Simulation summary

* beta-cristobalite silicon dioxide (I-42d): DFT-PBEsol conduction-band effective mass 0.55 m_e [expt.: SiO2 (amorphous): electron mass = 0.5 m_e (film, tunnelling effective mass, thermally grown thin oxide, Fowler-Nordheim tunnelling)]
* TlScSe2 (I4/mcm): vdW-DF2 conduction-band effective mass 0.41 m_e
* calcite-type magnesium carbonate: PBE+D3(BJ) conduction-band effective mass 1.19 m_e
* MgSiS3 (R-3): DFT-PBEsol conduction-band effective mass 0.49 m_e
* double perovskite Ba2MgWO6 (Fm-3m): DFT (r2SCAN) conduction-band effective mass 1.14 m_e
* KO3Cl phase II (R3m): DFT (r2SCAN) conduction-band effective mass 1.05 m_e
* BeZnS2 (P-4m2): DFT-PBEsol conduction-band effective mass 0.40 m_e
* TiSi3C4 (P-4m2), +2% biaxial strain in the (001) plane, other dimensions held: DFT (LDA) (remark: doubtful) conduction-band effective mass 0.39 m_e
* B4 magnesia, with the lattice vectors of ZnO: DFT (LDA) conduction-band effective mass 0.35 m_e
* zinc telluride: revPBE conduction-band effective mass 0.09 m_e [expt.: electron mass = 0.122 m_e (cubic)]
* cubic lithium iodide: PBE+D3 (remark: doubtful) conduction-band effective mass 0.29 m_e
* CdZnSe2 (P-4m2): MS2 conduction-band effective mass 0.10 m_e